SevenNet-l3i5 (machine-learned potential) run on Ca4Mn4P4CN3 (I4mm) finished: lowest ω_opt(Γ) (< 0 if imaginary) = 71.25 1/cm
DFT-PBEsol run on FeCo8 (I4/mmm) (remark: without LO-TO splitting) finished: highest optical phonon frequency at Γ = 275 1/cm
optB88-vdW run on palladium diphosphide (Pa-3) finished: calculated band gap = 0.00 eV; vs observed: PdP2 (C2/c): band gap 0.65 eV
DFT-r2SCAN run on ordered Ti0.75Zr0.25Ru (C2/m) finished: mean atomic volume = 15.2 Å³ per atom